Calculated properties

1. Ca2Pt2Cd in Immm, r2SCAN structure, axes a < b < c: r2SCAN + Boltzmann transport with a constant mean free path (remark: this method missed its lab check) low-field Hall coefficient R0 for H ∥ a at T = 295 K -0.872 ×10⁻¹⁰ m³/C, ordinary Hall coefficient for B ∥ b and ωcτ ≪ 1 at 295 K (RH < 0 for electrons) -2.14 ×10⁻¹⁰ m³/C, 295 K low-field ordinary Hall coefficient (B along c, electrons negative, holes positive) -1.31 ×10⁻¹⁰ m³/C, low-field ordinary Hall constant at 295 K, averaged over field directions (positive if hole-like) -1.44 ×10⁻¹⁰ m³/C
2. bare bixbyite In2O3(111), reaction In* + 3 Hacac(g) → In vacancy holding 3 H + In(acac)3(g) at a top In atom (originally bonded to 5 O), 1.78 nm² cell: ωB97M-V//r2SCAN+rVV10 (remark: r2SCAN+rVV10 missed its lab check on which materials etch) overall reaction energy, normalised to the number of atoms removed -1.20 eV
3. the reaction AlH(Me-amd)* → AlH* + Me-amd* on Ir(111), Me-amd: N,N'-dimethylacetamidinate: harmonic transition-state theory on RPBE//rev-vdW-DF2 log10 of the reverse rate constant in s⁻¹ at 300 °C, per site at unit coverages 9.8
4. a-InGaZnO₄ obtained at a quenching rate of 3 K ps⁻¹, O atom (bonded to 2 In, 1 Ga and 1 Zn; 3.21 Å from the defect) at an O vacancy (charge +2; the missing O was bonded to 2 In, 1 Ga and 1 Zn; nearest metals Zn at 2.0 Å, In at 2.4 Å, Ga at 2.6 Å, In at 2.8 Å and Zn at 3.2 Å): r²SCAN (remark: such values missed their lab check; a learned potential made the glass) ¹⁷O C_Q -4.12 MHz, quadrupolar asymmetry parameter ηQ 0.44
5. otherwise clean Si(001)-2×1, strained by +1.5% in its plane, reaction Cl* + H* → HCl(g) (recombinative desorption) at neighbouring atoms of two dimers in one row (Si-Cl and Si-H), 2.44 nm² cell: RPBE//r2SCAN+rVV10 (remark: not checked against measurements) reaction energy to the separated products 2.12 eV
6. a 6-atom Ni cluster on TiN(111), with a full layer of O in the places of the next N, lowest form found, unreacted with the surface: RPBE (remark: the same calculation in r2SCAN+rVV10 missed its lab check; rests on an intact structure that is metastable against reacting with the surface; an idealized termination) fragmentation energy into adsorbed clusters of 4 and 2 atoms 1.52 eV
7. loss of one Cl atom from adsorbed SiHCl₂ to the Rh(211) surface, leaving SiHCl* and Cl*: RPBE//rev-vdW-DF2 (remark: not checked against measurements) reaction energy at infinite separation of the adsorbed species -0.78 eV
8. cassiterite (tin(IV) oxide), point defect Mg_{Sn}, lowest formation energy configuration for each q: HSEsol (remark: the supercell may bias an open shell's anisotropy; not checked against measurements) biaxial strain coefficient of the formation energy, (001) plane, tensile strain positive, charge state q = 0 -63 meV/%, formation energy change per unit tensile strain under [100] uniaxial stress, defect charge 0 -13 meV/%
9. baddeleyite-type hafnium dioxide, point defect Fe_{Hf}, charge +2, spin 3, about C1 symmetry, nucleus: O with 3 Hf at 2.14 to 2.21 Å, 2.91 Å from the atom with the most spin: r2SCAN on HSE06 geometries (remark: a lower, rearranged state exists; in a test radical the isotropic part was over 25% off the all-electron value) a_iso(¹⁷O) -14.6 MHz, ¹⁷O anisotropic hfi parameter (A∥ − a)/2 -18.1 MHz
10. Si₂H₆* → SiH₃SiH₂* + H* on Ru(0001) precovered with 5.9 O/nm², cell cross-section 1.02 nm^2: RPBE//rev-vdW-DF2 (remark: an adsorbate has partly split) reverse reaction barrier with respect to separately adsorbed products 0.04 eV
11. Ti adatom on the Al-terminated (110) surface of tetragonal Al₃Ti (Strukturbericht D0_22), ideal bulk truncation, energetically most favorable termination: RPBE (remark: the same calculation in r2SCAN missed its lab check on pure metals' adatoms; its lowest form is Ti on Al's site plus Al adatom; uses lower magnetic states in which it wasn't relaxed) hopping barrier along [1̄10] 0.77 eV, diffusion activation energy Q = E_f + Em along [1̄10], stoichiometric crystal at 300 °C 2.14 eV, migration energy barrier Em along [1̄10] with respect to the path's lowest metastable configuration 0.33 eV
12. gaseous [MgF2]2, name: magnesium difluoride dimer: binary-encounter-Bethe (BEB) theory on Hartree-Fock orbitals with an ωB97M-V threshold (remark: not checked against measurements; its ionization threshold is unsure) total electron impact ionisation cross-section at 200 eV 7.15 Å², total electron impact ionisation cross-section at 500 eV 4.68 Å², total electron impact ionisation cross-section at 1000 eV 2.97 Å²
13. gas-phase reaction TeBr₄⁻ → TeBr₃⁻ + Br: ωB97M-V//ωB97X-D3(BJ) (remark: not checked against measurements) E_diss at 0 K 1.36 eV
14. reaction Ir(acac)(CO)2(g) + 2 AlI3(g) → IrAl(s) + Al(acac)I2(g) + 2 CO(g) + 2 I2(g), acac: acetylacetonate: r2SCAN+rVV10//rev-vdW-DF2 (remark: this method missed its lab check, putting depositions too far uphill) reaction energy without zero-point or thermal corrections 0.84 eV, reaction Gibbs energy at 200 °C with all gaseous species at partial pressures of 1 bar -0.38 eV, reaction Gibbs energy at 300 °C with all gaseous species at partial pressures of 1 bar -0.61 eV, reaction Gibbs energy at 400 °C with all gaseous species at partial pressures of 1 bar -0.83 eV
15. cubic molybdenum in Im3̄m, Ru solute–vacancy exchange jump into a neighboring Mo site, 2.73 Å hop along (0.5, 0.5, 0.5) in fractional coordinates: r2SCAN + a wind-force scattering model (remark: this method missed its lab check; its sign is often wrong in transition metals) K (= Z*w·ρ, j ∥ jump direction, negative along the electron flow) -144 μΩ-cm
16. gaseous GaFCl2, name: dichlorofluorogallium: binary-encounter-Bethe (BEB) theory on Hartree-Fock orbitals with an ωB97M-V threshold peak total electron-impact ionisation cross-section 8.99 Å²
17. gaseous TiHF3⁻, doublet, anion of: trifluorohydridotitanium: ωB97X-D3(BJ) zero-point energy 0.291 eV, lowest harmonic vibrational frequency 107 1/cm, highest normal-mode frequency (harmonic) 1519 1/cm
18. gaseous tBuCHO, name: 2,2-dimethylpropanal: r2SCAN-D4//ωB97X-D3(BJ) (remark: this method's mean absolute error is over its lab check's limit) vertical ionization potential 9.31 eV
19. amorphous In-Ga oxide (In:Ga = 1:1), O vacancy (charge +1; the missing O was bonded to 3 In and 1 Ga; nearest metals In at 1.9 Å, In at 2.1 Å, Ga at 2.4 Å, In at 2.6 Å and In at 3.8 Å): LAK on r2SCAN geometries (remark: not checked against measurements; a learned potential made the glass; this form is never the stable one in HSE06) root-mean-square width of the entire electron spin resonance spectrum arising from indium, gallium and hydrogen hyperfine interactions 328.1 mT, square root of the second central moment of the full EPR spectrum due to In, Ga and H hyperfine interactions without the nucleus contributing most 30.8 mT, spin PR (fraction of the ~180-atom supercell) 0.042
20. Al,F-codoped t-Hf₀.₅Zr₀.₅O₂ (P42/nmc) with 12.5% Al on the cation sublattice and 6.25% F on the anion sublattice, stress-free, Hf₁₄Zr₁₄Al₄O₆₀F₄ SQS supercell, one configuration: r2SCAN+rVV10 (remark: the tetragonal cell is distorted, and is tetragonal only on average) effective coordination number of Al 5.0, average bond length lav of Al 1.864 Å, effective coordination number of Hf 6.3, average bond length lav of Hf 2.116 Å, effective coordination number of Zr 6.4, average bond length lav of Zr 2.135 Å
21. the gas-phase dissociative ionization e⁻ + SiH(OH)3 → Si(OH)3 + H⁺ + 2 e⁻: CCSD(T)//ωB97X-D3(BJ) (remark: not checked against measurements) 0 K thermochemical threshold energy 17.75 eV
22. aqueous conversion of [Co(C3H4N2)(OH)(H2O)4]⁺ (octahedral, quartet, ligand bound by 1 ring N, protonated at ring N) to [Co(C3H4N2)(OH)(H2O)3]⁺ (trigonal bipyramidal, quartet, ligand bound by 1 ring N, protonated at ring N), balanced by liquid water; ligand, in any protonation state: pyrazole: ωB97M-V/SMD//B3LYP-D4 with no outer waters (remark: not checked against measurements) standard Gibbs energy change (ΔG°, 25 °C) 5.2 kJ mol⁻¹
23. diffusion of O toward the bulk at the Al/Ni-terminated NiAl(110) surface, O coverage 10.0 nm⁻² (7 per cell), least strongly bound atom, lowest-energy adsorption site → lowest-energy subsurface site (depth ≤ 2.15 Å), others stay on the surface: BEEF-vdW + harmonic transition-state theory on rescaled rev-vdW-DF2 geometries and vibrations (remark: not checked against measurements; the saddle leads to a state with another adatom moved) log₁₀(k/s⁻¹) at 200 °C -4.1, log₁₀(k/s⁻¹) at 300 °C -1.1, log₁₀(k/s⁻¹) at 400 °C 1.0
24. bare Cu(111), reaction MoCp2H2 → MoH2(C5H5)* + C5H5* (MoCp2H2 = bis(cyclopentadienyl)dihydridomolybdenum), 0.88 nm² cell, gas at 10 Pa: transition-state theory on r2SCAN+rVV10 (remark: this method missed its lab check on sticking probabilities; a higher saddle may lie on the way; the saddle covers only part of the step; with estimated vibrations) log10 A (s⁻¹), reaction from the adsorbed state, 250 °C 13.3, common logarithm of the forward reaction rate coefficient (per second, from the adsorbed state) at 250 °C 4.8